When La₀.₅Al₀.₂₉Hf₀.₂₁O₀.₈₇₁N₀.₄₉ glass is calculated with r2SCAN with HSE06's shift (remark: a learned potential made the glass), the calculated Tauc bandgap E_g is 3.58 eV and the n (λ = 633 nm) is 2.193.